Simulation summary

LiIBr2 (space group P6_3/mmc) by DFT (PBEsol) → directionally averaged hole effective mass (harmonic mean) 1.087 m₀, elastic constant C11 21.74 GPa, elastic constant C12 8.53 GPa, elastic constant C13 12.40 GPa, elastic constant C33 95.07 GPa
MgAg2SiSe4 (space group I-42m) by DFT (PBEsol) (remark: doubtful) → directionally averaged hole effective mass (harmonic mean) 0.274 m₀
monoclinic CaGe2O5, -2.4% (100) biaxial strain by r2SCAN meta-GGA → directionally averaged hole effective mass (harmonic mean) 2.478 m₀, energy difference ΔE with respect to the unstrained lattice 15.64 meV atom⁻¹, average of the two in-plane principal stresses (tension taken as positive) -8.984 GPa
SiO2 (space group Cc), -0.75% biaxial strain in the (001) plane by DFT (PBEsol) (remark: doubtful) → directionally averaged hole effective mass (harmonic mean) 2.543 m₀
ordered GeSe0.25Te0.75 (space group Cm) by rSCAN → directionally averaged hole effective mass (harmonic mean) 0.132 m₀
silicon diselenide (SiSe2) (space group C222_1) by v2-sregTM → directionally averaged hole effective mass (harmonic mean) 2.351 m₀
Li2MgCdN2 (space group R3m) by mTASK → directionally averaged hole effective mass (harmonic mean) 0.652 m₀
Cu2CdO4 (space group I4_1/a) by WC (remark: doubtful: the gap is so narrow that the bands may be inverted) → directionally averaged hole effective mass (harmonic mean) 2.976 m₀
NaGaSbH (space group P6_3mc) by r2SCAN meta-GGA → directionally averaged hole effective mass (harmonic mean) 0.175 m₀, median of the optical transition energies 3.727 eV
Sc2In3BN6 (space group P3m1) by r2SCAN meta-GGA (remark: doubtful) → directionally averaged hole effective mass (harmonic mean) 1.402 m₀
SiSSe (space group P21/c), +2% uniaxial strain along [001], other dimensions held by rMS-RPBEl (remark: doubtful) → directionally averaged hole effective mass (harmonic mean) 2.347 m₀
HfSn2S5Se (space group Cm), pressurized to 1 GPa by rev-vdW-DF2 (remark: doubtful) → directionally averaged hole effective mass (harmonic mean) 0.551 m₀
ordered Hf0.5Ti0.5S2 (space group I-4) by LDA+SOC (remark: doubtful) → directionally averaged hole effective mass (harmonic mean) 1.800 m₀
C2Cl4N3As (space group Cmcm), with the lattice vectors of C2Cl4N3P by rVV10 (remark: doubtful) → directionally averaged hole effective mass (harmonic mean) 1.624 m₀
Ba4Si2N4Br2ICl (space group P1), with the lattice vectors of Ba4C2N4Br2ICl by DFT (PBEsol) (remark: doubtful) → directionally averaged hole effective mass (harmonic mean) 3.412 m₀
Hg4As3P5 (space group P1) by DFT (PBEsol) (remark: doubtful) → directionally averaged hole effective mass (harmonic mean) 0.487 m₀